Computed values

Ti2Ir5Rh (space group I4/mmm, #139) by WC (remark: doubtful: it includes the strain energy of another functional's geometry) → ΔH_mix relative to TiIr3 (Pm-3m) and TiRh3 (Pm-3m) -2.016 meV atom⁻¹